## AgZrHf [I4mm]
PET-OMat-S (machine-learned potential) results
remark: without LO-TO splitting
highest zone-center phonon: 180 cm-1